Calculated properties

non-crystalline SiO2 with 4.1 surface OH groups per square nanometer, butylphosphonic acid adsorbed, lateral cell area: 1.45 nm²; r2SCAN+rVV10 (remark: one patch of a glass that a learned potential made; the slab has a lower form); dipole moment change per cell upon adsorption (positive end outward = positive) -0.05 e Å; ZPE correction to the adsorption energy 0.10 eV; molar entropy of adsorption (harmonic) at 250 °C and 1 bar -241 J/(mol K)
clean Ru(0001) surface, ethanethiol adsorbed, lateral cell area: 1.01 nm²; r2SCAN+rVV10; dipole moment change per cell upon adsorption (positive end outward = positive) 0.63 e Å; adsorption-induced change in work function, ΔW -1.14 eV; ZPE correction to the adsorption energy 0.03 eV; molar entropy of adsorption (harmonic) at 250 °C and 1 bar -174 J/(mol K)
amorphous Si3N4 film surface with NH2 and NH site densities of 4.3 and 4.3 nm⁻², respectively, methylsilane adsorbed, lateral cell area: 1.16 nm²; r2SCAN+rVV10 (remark: one patch of a glass that a learned potential made; the slab has a lower form); dipole moment change per cell upon adsorption (positive end outward = positive) -0.09 e Å; ZPE correction to the adsorption energy 0.04 eV; molar entropy of adsorption (harmonic) at 250 °C and 1 bar -143 J/(mol K)